Simulation summary

compound  system  method  remark  result
Si(100)-p(2×2) (clean, buckled dimers)  O atom (in ClMoO2; bonded to Mo) of the adsorbed product of the step MoO2Cl2 → MoO2Cl* + Cl*, adsorption density 0.85 nm⁻²  r²SCAN on r²SCAN+rVV10 geometries  the product may have lower forms  Bader charge of O (ground state) -0.76 e
gas-phase ion-pair dissociation e⁻ + HfClBr3 → HfClBr2⁺ + Br⁻ + e⁻  -  CCSD(T)//ωB97X-D3(BJ)  not checked against measurements  thermochemical threshold energy at 0 K 8.90 eV
bond scission of adsorbed C2H2 that gives CHC* and H* on ruthenium (0001)  -  rev-vdW-DF2  not checked against measurements  reaction energy (each species adsorbed separately) -0.07 eV
B-Nb2O5  Ru interstitial  DD-RSH-CAM  a lower state may be missing; a further charge may be stable; the carriers may be the host's own; a charge may not be stable; this method missed its lab check  highest stable charge 6 e
the first transition state in the aqueous cleavage of the Si-N bond of Si(NH2)2(OH)-NHSiH3 (a cluster model of silicon nitride) by HF with H3O⁺  3 further explicit waters, etchant at 1 mol/L, its parts already together, associative path; at this point: Si-F forms and H transfer  B3LYP-D4/C-PCM  -  Si-N distance (bond to the leaving group) 1.700 Å; magnitude of the imaginary frequency 68 cm-1; Si-F distance (forming bond) 2.608 Å; angle between the forming bond and the bond to the leaving group 80 degrees
Br-atom loss on electron ionization of gaseous RhBr3 (products: RhBr2⁺ + Br + 2 e⁻)  -  r²SCAN-D4//ωB97X-D3(BJ)  not checked against measurements; a ground state's spin is unsure  thermochemical threshold energy at 0 K 11.35 eV
aqueous half-reaction [MoO2Cl(OH)(H2O)2] + H⁺ + e⁻ ⇌ [MoOCl(OH)2(H2O)2]  -  r²SCAN-D4/SMD//B3LYP-D4 with no outer waters  the same calculation in ωB97M-V/SMD missed its lab check; the method's mean absolute error on like measurements is 0.26 V  standard reduction potential vs SHE -0.04 V
methylated amorphous SiO2 with 2.8 Si-CH3/nm² and 1.4 OH/nm² (model of SiOCH)  reaction O-H* + Ru(tmm)(CO)3 → O-Ru(CO)3(tmm·H)* (Ru(tmm)(CO)3 = tricarbonyl(trimethylenemethane)ruthenium) at a full inhibitor layer of acetic acid (bound by AcOH + OH* → C2H3O2* + H2O; 0.7 per nm²), 1.45 nm² surface unit cell, gas-phase pressure of 10 Pa  transition-state theory on r²SCAN+rVV10  not checked against measurements; one patch of a glass that a learned potential made; the product can fall back, so it assumes a further step that takes 1 s; the slab may have a lower form; with estimated vibrations  log10 of the net rate per site in s⁻¹, ignoring competing reactions (150 °C) -28.0; log10 of the net rate per site in s⁻¹, ignoring competing reactions (250 °C) -25.3; log10 of the net rate per site in s⁻¹, ignoring competing reactions (350 °C) -23.5
gaseous MnBr(CO)4⁺  cation of: bromotetracarbonylmanganese  ωB97M-V//ωB97X-D3(BJ)  -  ground-state spin multiplicity 6
D019 CdMg3  relaxed using the r2SCAN functional  DFT (PBEsol)  -  mean Fermi velocity 10.2 ×10⁵ m/s
gas-phase electron-impact dissociative ionization e + FeF2(CO)3 → FeF2(CO)2⁺ + CO + 2e  -  PBE0-D3(BJ)//ωB97X-D3(BJ)  not checked against measurements; a ground state's spin is unsure  thermochemical threshold energy at 0 K 9.35 eV
free pair of neutral sulfur and selenium atoms  lowest state found, E(AB) − E(A) − E(B)  scalar-relativistic MP2  not checked against measurements  interaction energy (1.5 Å apart) 5.446 eV; interaction energy (1.6 Å apart) 1.147 eV; interaction energy (1.8 Å apart) -2.930 eV; interaction energy (2 Å apart) -3.919 eV